{"formula": "monoclinic YbLu2Po4", "sg": "No. 10", "xc": "r²SCAN+rVV10", "fraction of incident sunlight absorbed by an opaque specimen [%]": 68, "daylight transmission at 10 nm thickness [%]": 47, "spectral width of the hyperbolic regime [eV]": 0.00, "mean interband ε″ (800–2500 nm)": 2.5}
{"formula": "trigonal Cd2OS", "sg": "No. 156", "xc": "r2SCAN", "fraction of incident sunlight absorbed by an opaque specimen [%]": 83, "daylight transmission at 10 nm thickness [%]": 80, "spectral width of the hyperbolic regime [eV]": 0.00, "mean interband ε″ (800–2500 nm)": 1.5}
{"formula": "tetragonal ordered HgTe0.75S0.25", "sg": "No. 115", "xc": "r²SCAN+rVV10", "fraction of incident sunlight absorbed by an opaque specimen [%]": 66, "daylight transmission at 10 nm thickness [%]": 42, "spectral width of the hyperbolic regime [eV]": 0.00, "mean interband ε″ (800–2500 nm)": 4.6}
{"formula": "tetragonal Sr2CaSiO", "sg": "No. 123", "xc": "r2SCAN", "fraction of incident sunlight absorbed by an opaque specimen [%]": 65, "daylight transmission at 10 nm thickness [%]": 42, "spectral width of the hyperbolic regime [eV]": 0.00, "mean interband ε″ (800–2500 nm)": 7.1}